First-principles data

When Y2ZrTaAs2 (space group Immm) is calculated with BEEF-vdW, the density of electronic states g(E) within roughly 0.4 eV on either side of the Fermi level is 0.775 states/eV per atom and the energy of mixing ΔE_mix (reference states: YZrAs and YTaAs, both in space group I4/mmm) is 16.12 meV per atom.
We ran LDA on YAu2In (space group I4/mmm, #139) and found that its density of electronic states g(E) within roughly 0.4 eV on either side of the Fermi level is 0.408 states/eV per atom.
We ran rev-vdW-DF2 on niobium monosulfide (space group P-6m2, #187) and found that its density of electronic states g(E) within roughly 0.4 eV on either side of the Fermi level is 0.616 states/eV per atom.
When CuSiTe3 (space group R-3, #148) is calculated with HSE06+D3(BJ), the density of electronic states g(E) within roughly 0.4 eV on either side of the Fermi level is 0.454 states/eV per atom.
When Ni4InSn7 (space group P-43m) is calculated with r2SCAN (remark: doubtful), the density of electronic states g(E) within roughly 0.4 eV on either side of the Fermi level is 0.393 states/eV per atom and the energy of mixing ΔE_mix (reference states: NiSn2 and NiIn2, both in space group Fm-3m) is -16.39 meV per atom.
When zirconium silicon telluride (space group P4/nmm, #129) is calculated with r²SCAN+rVV10, the density of electronic states g(E) within roughly 0.4 eV on either side of the Fermi level is 0.212 states/eV per atom.
We ran WC on NbRu2Pt (space group C2/m, #12) and found that its density of electronic states g(E) within roughly 0.4 eV on either side of the Fermi level is 0.744 states/eV per atom.
When Hf2AlGe2 (space group C2/m, #12) is calculated with r2SCAN, the density of electronic states g(E) within roughly 0.4 eV on either side of the Fermi level is 0.368 states/eV per atom and the maximum zone-centre vibrational frequency of the computational cell is 376.6 cm^-1.
When Sb2AsP9 (space group P1) is calculated with mTASK, the density of electronic states g(E) within roughly 0.4 eV on either side of the Fermi level is 0.134 states/eV per atom.
When MoRh (space group P4/mmm, #123) is calculated with revTPSS, the density of electronic states g(E) within roughly 0.4 eV on either side of the Fermi level is 0.639 states/eV per atom.
We ran r²SCAN+SOC on Zr3Hf2NbN6 (space group P3m1, #156) and found that its density of electronic states g(E) within roughly 0.4 eV on either side of the Fermi level is 0.330 states/eV per atom.
We ran PBEsol on Ir5Ni (space group P4/mmm, #123) and found that its density of electronic states g(E) within roughly 0.4 eV on either side of the Fermi level is 1.090 states/eV per atom.
When In4Bi3Se (space group I-42m, #121) is calculated with PBEsol, the density of electronic states g(E) within roughly 0.4 eV on either side of the Fermi level is 0.270 states/eV per atom, the GH is 9.56 GPa, the E_Hill is 26.33 GPa, the elastic stiffness coefficient c11 is 46.22 GPa, the elastic stiffness coefficient c12 is 31.48 GPa and the elastic stiffness coefficient c13 is 30.52 GPa.
We ran HSE06+D3(BJ) on V2S (space group P4/nmm, #129) and found that its density of electronic states g(E) within roughly 0.4 eV on either side of the Fermi level is 0.379 states/eV per atom.
We ran HSE06 on TiCoNiZn (space group F222, #22) (remark: doubtful: the average over energy may be far from the value at the Fermi level itself, and can even change the other way) and found that its density of electronic states g(E) within roughly 0.4 eV on either side of the Fermi level is 0.330 states/eV per atom.
When Cr5MoSi2 (space group P-4m2, #115) is calculated with HSE06, the density of electronic states g(E) within roughly 0.4 eV on either side of the Fermi level is 0.451 states/eV per atom, the maximum zone-centre vibrational frequency of the computational cell is 440.6 cm^-1 and the energy of mixing ΔE_mix (reference states: Mo3Si and Cr3Si, both in space group Pm-3n) is 46.71 meV per atom.